Calculated properties

Crystal	System	Functional	Remark	Initial-state Zn 1s binding energy relative to the average for zinc in the defect-free film [eV]	Initial-state contribution to the Zn 1s binding energy shift, referenced to the same atom with no defect present [eV]
amorphous InGaZnO4 of low density (4.75 g/cm³)	Zn atom (bonded to 4 O; to 5 O without the defect; 2.51 Å from the defect) at an O vacancy holding one H (charge +1; as H on metal; the missing O was bonded to 1 In, 2 Ga and 1 Zn; nearest metals Ga at 1.9 Å, Ga at 2.2 Å, In at 2.3 Å, Zn at 2.5 Å and Ga at 3.0 Å)	r2SCAN	not checked against measurements; a learned potential made the glass; without the cell's charged background, about 0.2 eV higher per unit of positive charge; with the core hole its sign may differ	0.66	0.37